DFT results

formula & symmetry & case & method & remark & result \\
\hline
rock-salt SrTe & Fm-3m & -2% uniaxial strain along [001] & PET-MAD-S 1.6+D3(BJ) (machine-learned potential) & - & E$_{strain}$ 4.181 meV per atom; uniaxial stress σ (positive in tension) -1.921 GPa \\
SiGe & P-6m2 & +1.2% biaxial strain in the (0001) plane & MACE-MPA-0 (machine-learned potential) & - & E$_{strain}$ 3.451 meV per atom; average in-plane stress (σ$_{xx}$ + σ$_{yy}$)/2 (tensile > 0) 2.057 GPa \\
GaBP$_{2}$ & P-4m2 & -0.5% biaxial strain in the (001) plane & rSCAN & - & E$_{strain}$ 0.607 meV per atom; average in-plane stress (σ$_{xx}$ + σ$_{yy}$)/2 (tensile > 0) -1.179 GPa \\
rock-salt MgS & Fm-3m & +1% uniaxial strain along [001] & r²SCAN & - & E$_{strain}$ 0.696 meV per atom; uniaxial stress σ (positive in tension) 1.252 GPa \\
brucite (MgH$_{2}$O$_{2}$) & - & +1% uniaxial strain along [11-20], other dimensions held & PBE+rVV10L & - & E$_{strain}$ 0.202 meV per atom; uniaxial stress σ (positive in tension) 1.579 GPa \\
GaInN$_{2}$ & R3m & -0.5% uniaxial strain along [0001] & PET-OMAD-S (machine-learned potential) & - & E$_{strain}$ 0.266 meV per atom; uniaxial stress σ (positive in tension) -1.287 GPa \\
beta′-AgMg & - & +1.6% biaxial strain in the (110) plane & optB88-vdW & doubtful & E$_{strain}$ 4.073 meV per atom \\
CuAu-ordered Ga$_{2}$PAs & - & -3% biaxial strain in the (001) plane, other dimensions held & DFT-LDA & - & E$_{strain}$ 23.32 meV per atom; average in-plane stress (σ$_{xx}$ + σ$_{yy}$)/2 (tensile > 0) -6.302 GPa \\
ZnSe & - & -1.6% uniaxial strain along [001] & Stillinger-Weber (force field) & - & E$_{strain}$ 1.103 meV per atom; uniaxial stress σ (positive in tension) -0.963 GPa \\
ZnO & - & -1.6% biaxial strain in the (0001) plane & PET-MAD-S 1.6 (machine-learned potential) & - & E$_{strain}$ 4.290 meV per atom; average in-plane stress (σ$_{xx}$ + σ$_{yy}$)/2 (tensile > 0) -3.668 GPa \\
zinc-blende AlP & F-43m & +1.2% shear strain between [110] and [001] & r²SCAN & - & E$_{strain}$ 0.620 meV per atom; shear component of the stress tensor 0.810 GPa \\
B$_{2}$NP & I-42d & +1.5% biaxial strain in the (110) plane & SevenNet-0 (machine-learned potential) & - & E$_{strain}$ 3.718 meV per atom; average in-plane stress (σ$_{xx}$ + σ$_{yy}$)/2 (tensile > 0) 4.644 GPa \\